We ran B3PW91 on YIrZn4 (space group F-43m) and found that its theoretical largest eigenvalue gap in the neighborhood of the Fermi level is 1.433 eV and its theoretical energy separation between the highest filled and lowest empty states is 1.433 eV. When Ga substituting for B (site 4 of 5) in In2B5N7 (space group Cm) (1 in 15) is calculated with PBE0-1/3, the theoretical largest eigenvalue gap in the neighborhood of the Fermi level is 3.170 eV and the theoretical energy separation between the highest filled and lowest empty states is 3.170 eV. We ran B3PW91 on a neutral Se vacancy (site 2 of 3) in In4Se3S (space group P-3m1) (48-atom cell) and found that its theoretical largest eigenvalue gap in the neighborhood of the Fermi level is 1.411 eV and its theoretical energy separation between the highest filled and lowest empty states is 1.411 eV. When a neutral S antisite on the Sn site (S_Sn) (next to 2 S and 4 Se) in ZrSn₂SSe₅ (space group Cm) (27-atom cell) is calculated with r2SCAN+D3(BJ), the theoretical largest eigenvalue gap in the neighborhood of the Fermi level is 0.565 eV and the theoretical energy separation between the highest filled and lowest empty states is 0.565 eV. We ran DFT-HSE06 on Pd substituting for Ir in Cs2KIrBr6 (space group Fm-3m) (1 in 4) and found that its theoretical largest eigenvalue gap in the neighborhood of the Fermi level is 0.781 eV, its total spin moment ms of the cell is 1 Bohr magnetons and its largest local magnetic moment (spin contribution) is 0.493 Bohr magnetons. We ran DFT-HSE06 on ilmenite-type ZnSiO3 (space group R-3) and found that its theoretical largest eigenvalue gap in the neighborhood of the Fermi level is 5.931 eV and its theoretical energy separation between the highest filled and lowest empty states is 5.931 eV. We ran DFT-HSE06 on a neutral Pb interstitial (Pbᵢ) in Pb₄S₃Se (space group Fmm2) (32-atom cell) and found that its theoretical largest eigenvalue gap in the neighborhood of the Fermi level is 0.362 eV and its theoretical energy separation between the highest filled and lowest empty states is 0.362 eV. We ran DD-r2SCANH on a neutral Sn interstitial (Snᵢ) in CdSnCl₆ (space group R3̄) (32-atom cell) and found that its theoretical largest eigenvalue gap in the neighborhood of the Fermi level is 2.735 eV and its theoretical energy separation between the highest filled and lowest empty states is 2.735 eV. When PdF₄ (space group Fdd2) is calculated with PBE0-1/3, the theoretical largest eigenvalue gap in the neighborhood of the Fermi level is 4.741 eV and the theoretical energy separation between the highest filled and lowest empty states is 4.741 eV. We ran DFT-HSE06 on Mg2MoInO6 (space group R3) and found that its theoretical largest eigenvalue gap in the neighborhood of the Fermi level is 2.002 eV, its theoretical energy separation between the highest filled and lowest empty states is 1.407 eV and its largest local magnetic moment (spin contribution) is 0.832 Bohr magnetons. When Se on the S site (Se_S) in AgCuHgSiS₄ (space group I4̄) (1 in 16) is calculated with RS-DDH, the theoretical largest eigenvalue gap in the neighborhood of the Fermi level is 1.262 eV and the theoretical energy separation between the highest filled and lowest empty states is 1.262 eV. We ran evGW0@PBEsol on rock-salt KBr (space group Fm-3m) and found that its theoretical largest eigenvalue gap in the neighborhood of the Fermi level is 6.978 eV and its theoretical energy separation between the highest filled and lowest empty states is 6.978 eV. In the lab, it shows a band gap of 7.5 eV.